NiRuMo2 (Cmmm, No. 65) | GGA-PBEsol | Poisson's ratio from the Hill-averaged bulk and shear moduli 0.316 | longitudinal wave velocity of the polycrystalline aggregate 6.413 km s⁻¹ | transverse wave speed cT in a polycrystalline solid 3.328 km s⁻¹ | elastic Debye temperature θD 464.6 K
YZrAl4 (F-43m) | r²SCAN | Poisson's ratio from the Hill-averaged bulk and shear moduli 0.171 | longitudinal wave velocity of the polycrystalline aggregate 7.161 km s⁻¹ | transverse wave speed cT in a polycrystalline solid 4.512 km s⁻¹ | elastic Debye temperature θD 555.8 K
CuMo3 (Pm-3n, No. 223) | HSE | Poisson's ratio from the Hill-averaged bulk and shear moduli 0.408 | longitudinal wave velocity of the polycrystalline aggregate 5.626 km s⁻¹ | transverse wave speed cT in a polycrystalline solid 2.217 km s⁻¹ | elastic Debye temperature θD 307.1 K
NiRhMo6 (Pm-3, No. 200) | GGA-PBEsol | Poisson's ratio from the Hill-averaged bulk and shear moduli 0.334 | longitudinal wave velocity of the polycrystalline aggregate 6.278 km s⁻¹ | transverse wave speed cT in a polycrystalline solid 3.132 km s⁻¹ | elastic Debye temperature θD 428.6 K
GaAlY6C2 (Fm-3m, No. 225) | HSE12+SOC | Poisson's ratio from the Hill-averaged bulk and shear moduli 0.161 | longitudinal wave velocity of the polycrystalline aggregate 6.292 km s⁻¹ | transverse wave speed cT in a polycrystalline solid 3.998 km s⁻¹ | elastic Debye temperature θD 460.1 K
sulvanite-type Cu3VTe4 (P-43m) | GGA-PBEsol | Poisson's ratio from the Hill-averaged bulk and shear moduli 0.260 | longitudinal wave velocity of the polycrystalline aggregate 3.136 km s⁻¹ | transverse wave speed cT in a polycrystalline solid 1.786 km s⁻¹ | elastic Debye temperature θD 203.7 K
Zn2InMg (Cmmm, No. 65) | GGA-PBEsol | Poisson's ratio from the Hill-averaged bulk and shear moduli 0.365 | longitudinal wave velocity of the polycrystalline aggregate 3.616 km s⁻¹ | transverse wave speed cT in a polycrystalline solid 1.667 km s⁻¹ | elastic Debye temperature θD 211.0 K
Pd3Cu (Pm-3m) | vdW-DF2 | Poisson's ratio from the Hill-averaged bulk and shear moduli 0.378 | longitudinal wave velocity of the polycrystalline aggregate 4.016 km s⁻¹ | transverse wave speed cT in a polycrystalline solid 1.781 km s⁻¹ | elastic Debye temperature θD 237.0 K